Computed values

At the MACE-MPA-0 (machine-learned potential) level, Hf2CN (R-3m) shows a cell volume per atom of 12.0 Å³ per atom.